Simulation summary

When a free-standing (112) slab of tetragonal (P42/nmc) HfO2 with 8 cation layers (HCl adsorbed on both surfaces at 1 per 36 Å² each, indexed to lattice parameters 3.6, 3.6 and 5.2 Å) is calculated with r2SCAN+rVV10 (remark: not checked against measurements; it may have no barrier to the lower form; only metastable), the average bond distance of surface chlorine coordinated by 1 cation is 2.39 Å, the ⟨q_Bader⟩ for surface Cl coordinated by 1 cation is -0.65 e, the avg. bond length of surface O (CN = 3) is 2.08 Å, the mean QTAIM charge of surface O with 3 nearest-neighbour cations is -1.29 e, the ⟨M–OH⟩ bond length for surface OH on 1 metal center is 1.90 Å and the avg. OH Bader charge (at the surface, bound to 1 cation) is -0.60 e.